* VWSn (I4/mmm), Ta at the vanadium position, substitution level 1/10: r2SCAN+D3(BJ)-ATM density of states within about 0.4 eV of the Fermi level 0.752 states/eV per atom
* Pt₃In₄ (R3̄m), neutral In antisite on the Pt site (next to 6 In and 2 Pt), simulation box of 28 atoms: DFT-HSE06 density of states within about 0.4 eV of the Fermi level 0.349 states/eV per atom
* SnSi₁₅ (P3m1), neutral native Si interstitial, simulation box of 64 atoms: r2SCAN+SOC (remark: doubtful: a label or description may not fit the structure that was computed) density of states within about 0.4 eV of the Fermi level 0.084 states/eV per atom
* Sr₄Pd₅Zn₃ (P6̄m2), neutral Ar interstitial, simulation box of 36 atoms: DFT-r2SCAN density of states within about 0.4 eV of the Fermi level 0.364 states/eV per atom
* Ir₅Co₉ (P3m1), Ni at the Ir position (site 5 of 5), 20% Ni doping: AM05 density of states within about 0.4 eV of the Fermi level 1.209 states/eV per atom, spin polarisation near the Fermi level -18.18 %, net spin moment of the cell 15.78 μB, largest spin moment on one atom 1.687 μB
* Zr2Ti2Se5Te3 (P1), As substituting for Te (site 2 of 3), 1 in 9: MVS density of states within about 0.4 eV of the Fermi level 0.213 states/eV per atom
* ScNi2 (Fd-3m): LAK density of states within about 0.4 eV of the Fermi level 0.765 states/eV per atom
* TaTiV₃Cu (R3m): DFT-HSE06 density of states within about 0.4 eV of the Fermi level 0.836 states/eV per atom, energy of mixing from Ti2V3Cu and Ta2V3Cu in the R-3m structure 5.223 meV/atom
* Ba₂Al₄Si₃Ge (P4̄m2), neutral Al vacancy (site 1 of 3), simulation box of 30 atoms: DFT-r2SCAN density of states within about 0.4 eV of the Fermi level 0.264 states/eV per atom
* KTi₂F₇ (Cmmm), neutral native Ti interstitial, simulation box of 30 atoms: DFT-r2SCAN (remark: doubtful: the cell may not be fully relaxed) density of states within about 0.4 eV of the Fermi level 0.238 states/eV per atom, spin polarisation near the Fermi level 89.65 %, largest spin moment on one atom 1.422 μB
* V₃Al (Cmmm), neutral vanadium vacancy (next to 4 Al and 10 V), simulation box of 36 atoms: HISS density of states within about 0.4 eV of the Fermi level 0.700 states/eV per atom
* SnSi₃C₂Ge₂ (Fmm2): DFT-r2SCAN density of states within about 0.4 eV of the Fermi level 0.238 states/eV per atom
* Ti₆CoIn₂ (P6̄2m), Pb at the In position, substitution level 1/6: SOGGA11 density of states within about 0.4 eV of the Fermi level 1.347 states/eV per atom
* ScPt7 (Fm-3m), neutral Pt vacancy (next to 12 Pt), 32-atom cell: MVS density of states within about 0.4 eV of the Fermi level 0.892 states/eV per atom
* Zr3SSe3Te2 (P3m1): HSE06+D3(BJ) density of states within about 0.4 eV of the Fermi level 0.148 states/eV per atom
* Sn4S5Te3 (Pm), neutral Sn vacancy (site 2 of 4), 24-atom cell: SG4 density of states within about 0.4 eV of the Fermi level 0.216 states/eV per atom
* Ti₂TaAl₉ (P1̄), Zn at the Al position (site 3 of 4), substitution level 1/18: DFT-PBEsol density of states within about 0.4 eV of the Fermi level 0.394 states/eV per atom
* Pt₂Ni₃Al₅ (P4/mmm): r2SCAN+rVV10 density of states within about 0.4 eV of the Fermi level 0.387 states/eV per atom
* MgFeC₂O₆ (R3̄), Cd at the Fe position, substitution level 1/4: r2SCAN+rVV10 density of states within about 0.4 eV of the Fermi level 0.022 states/eV per atom, spin polarisation near the Fermi level -100 %, net spin moment of the cell 12 μB, largest spin moment on one atom 3.590 μB
* MgAuSb (I4̄m2), neutral Au vacancy, -2% biaxial strain in the (001) plane, 24-atom supercell: optB88-vdW density of states within about 0.4 eV of the Fermi level 0.181 states/eV per atom
* Mg₃YLu₂Ir₂Au (Amm2): DFT-PBEsol density of states within about 0.4 eV of the Fermi level 0.579 states/eV per atom, energy of mixing from Mg3Y3Ir2Au and Mg3Lu3Ir2Au in the P-62m structure 0.655 meV/atom
* Sr₂Ni₄SnSb₃ (P4̄m2), neutral Ni vacancy (site 2 of 3), simulation box of 30 atoms: N12 density of states within about 0.4 eV of the Fermi level 0.591 states/eV per atom
* La4Pt2Pd6Al7Ni (P-42m), far pair: DFT-PBEsol density of states within about 0.4 eV of the Fermi level 0.716 states/eV per atom
* ZrTiMoIr (F4̄3m): r2SCAN+SOC density of states within about 0.4 eV of the Fermi level 0.717 states/eV per atom
* Hf10In3Sb3 (P-62m), neutral C interstitial, 32-atom cell: DFT-r2SCAN density of states within about 0.4 eV of the Fermi level 0.552 states/eV per atom
* Y3CuAl3Si2 (P31m), Ga substituting for Al, 1 in 9: r2SCAN+SOC density of states within about 0.4 eV of the Fermi level 0.385 states/eV per atom
* SrLa2Mg3Pd6Hg3 (F222): DFT-PBEsol density of states within about 0.4 eV of the Fermi level 0.485 states/eV per atom, energy of mixing from SrMgPd2Hg and LaMgPd2Hg in the I-4m2 structure 4.239 meV/atom
* CaMnAsH (P4/nmm), neutral H vacancy, simulation box of 32 atoms: DFT-r2SCAN density of states within about 0.4 eV of the Fermi level 0.372 states/eV per atom, spin polarisation near the Fermi level -23.56 %, net spin moment of the cell 35.17 μB, largest spin moment on one atom 4.208 μB
* Ge₆C (R3m): TM density of states within about 0.4 eV of the Fermi level 0.101 states/eV per atom
* Ti₄NbMo₃C₄ (R3m), neutral Ti antisite on the Mo site, simulation box of 24 atoms: DFT-r2SCAN density of states within about 0.4 eV of the Fermi level 0.730 states/eV per atom
* TiAl3-type TaPd₃: r2SCAN+rVV10 density of states within about 0.4 eV of the Fermi level 0.366 states/eV per atom
* Ta₆InSn (Pm3̄): vdW-DF3-opt2 density of states within about 0.4 eV of the Fermi level 1.141 states/eV per atom